{"compound": "clean monoclinic HfO2(001)", "system": "ordered monolayer of the alcohol C8H18O (R-OH → RO* + H*, R = octyl, H* on a surface anion), 3.79 molecules per nm², 1 per cell", "method": "optB88-vdW on rev-vdW-DF2 geometries", "remark": "not checked against measurements", "reaction energy per molecule (from the uncoated surface and the gas, negative if favourable) [eV]": -3.00}